r²SCAN+rVV10 predicts that an unsupported (101) nanosheet comprising 8 cationic layers of orthorhombic Pca21-ZrO2 (top and bottom surfaces each with 5 adsorbed H2O per 37 Å² cell, polar direction c) (remark: not checked against measurements; the bare film is only metastable; it may have no barrier to the lower form; some molecules are loosely bound and turn easily; sensitive to the arrangement of H; only metastable) has a change in ionisation energy from the bare film (from the bulk band edge, mean of both faces) of -0.19 eV.